thermal ALD of TiSi2 on Si-terminated C49-TiSi2(021) (axes a < c < b) from Ti(N(CH3)2)2Cl2, then Si3H8, doses: 10 Pa for 2 s then 100 Pa for 10 s, with 5 s purges
functional: a mean-field microkinetic model on rev-vdW-DF2 (worse than guessing on published processes)
remark: this model missed its lab check; growth from the precursor alone may be false; the model has no sink for the precursor's carbon, so any that stays limits growth; some by-products' volatility is assumed; no growth of TiSi2, with solid Si3N4 favoured; that may be false, as this functional puts deposition too far uphill; the precursor alone deposits more if its residues can form a compound; not yet steady
net Si growth per cycle at 300 °C: 0.092 atoms/nm²
net Ti growth per cycle at 300 °C: 0.046 atoms/nm²

thermal ALD of TiSi on Si-terminated TiSi(210) (axes b < c < a) from TiCpCl3, then SiH4, doses: 10 Pa for 2 s then 100 Pa for 10 s, with 5 s purges
functional: a mean-field microkinetic model on RPBE//rev-vdW-DF2 (worse than guessing on published processes)
remark: this model missed its lab check; the model has no sink for the precursor's carbon, so any that stays limits growth; some by-products' volatility is assumed; no growth of TiSi, with solid C favoured; that may be false, as this functional puts deposition too far uphill
net Si growth per cycle at 300 °C: 0.010 atoms/nm²
net Ti growth per cycle at 300 °C: 0.0051 atoms/nm²

thermal ALD, film: TaSi2, starting surface: TaSi2(10-12), Si-terminated, pulse sequence: Ta(CH3O)5, SiH2Cl2, doses: 10 Pa for 2 s then 100 Pa for 10 s, with 5 s purges
functional: a mean-field microkinetic model on r²SCAN+rVV10//rev-vdW-DF2 (worse than guessing on published processes)
remark: this model missed its lab check; growth from the precursor alone may be false; the model has no sink for the precursor's carbon, so any that stays limits growth; some by-products' volatility is assumed; saturation is unsure, as dense layers rebuild the surface; no growth of TaSi2, with solid SiO2 favoured; that may be false, as this functional puts deposition too far uphill
net Si growth per cycle at 300 °C: 0.00 atoms/nm²
net Ta growth per cycle at 300 °C: 0.00 atoms/nm²

thermal ALD of Ti5Si3 on Si/Ti-terminated Ti5Si3(0001) from Ti(CH3)2Cp2, then Si2Cl6, then H2, doses: 10 Pa for 2 s then 100 Pa for 10 s then 100 Pa for 10 s, with 5 s purges
functional: a mean-field microkinetic model on optB88-vdW//rev-vdW-DF2 (worse than guessing on published processes)
remark: this model missed its lab check; the model has no sink for the precursor's carbon, so any that stays limits growth; some by-products' volatility is assumed; saturation is unsure, as dense layers rebuild the surface; no growth of Ti5Si3, with solid TiC favoured; that may be false, as this functional puts deposition too far uphill
net Si growth per cycle at 200 °C: -0.0064 atoms/nm²
net Ti growth per cycle at 200 °C: -0.011 atoms/nm²